With rev-vdW-DF2//r²SCAN+rVV10, we obtain for the reaction Sn-O-H* + AlMe3 → Sn-O-AlMe2* + CH4 (next cycle's ligand exchange; following O-H* + SnCl4 → O-SnCl3* + HCl and then O-SnCl3* + H2O → O-SnCl2(OH)* + HCl and then O-SnCl2(OH)* + H2O → O-SnCl(OH)2* + HCl and then O-SnCl(OH)2* + H2O → O-Sn(OH)3* + HCl; the grafted Sn is bonded to one O and one OH of the surface) on α-cristobalite SiO2(101) with 4.9 single silanols per nm² (1.63 nm² cell) (remark: r2SCAN+rVV10 missed its lab check on barriers; the starting surface has a lower form) a barrier height ΔE‡ referenced to the adsorbed reactant state of 0.46 eV, an E(TS) − E(separated reactants) of -0.76 eV and an Ea,rev (from adsorbed products) of 1.85 eV.